First-principles data

Q: What does HLE17 give for Mo substituting for Al in AlSb in F-43m (1 in 16)?
A: The calculated largest eigenvalue gap in the neighborhood of the Fermi level is 0.912 eV and the calculated ε(lowest unoccupied) − ε(highest occupied) is 0.000 eV.
As measured, undoped AlSb (F-43m) has a band gap of 1.6 eV (300 K).